| Crystal | System | Method | Remark | Quadrupole coupling C_Q of ⁷¹Ga [MHz] |
|---|---|---|---|---|
| amorphous indium gallium oxide with an atomic In:Ga ratio of 1:5 | Ga atom (bonded to 5 O at 1.82 to 2.17 Å), non-defective cell, melt-quench realization 7 | LAK on r²SCAN geometries | such values missed their lab check; a learned potential made the glass | 12.8 |